Simulation summary

| Compound | Space group | Functional | Transport spin polarization (negative if minority spins dominate) [%] | Minimum plasma energy ħω_p over all directions [eV] | Largest plasma energy ħω_p along any direction [eV] | Resistivity scaling figure of merit ρ0 × λ [10⁻¹⁶ Ω m²] | Resistivity–mean free path product along the most favorable axis [10⁻¹⁶ Ω m²] | ρλ along the worst axis [10⁻¹⁶ Ω m²] |
|---|---|---|---|---|---|---|---|---|
| cubic CuS (copper(II) sulfide) | F-43m | r2SCAN | 0.00 | 5.91 | 5.91 | 7.8 | 7.8 | 7.8 |